MnRu2V3 in P4/mmm by DFT-r2SCAN -> permittivity at 633 nm (ε1) 7.8, permittivity at 633 nm (ε2) 31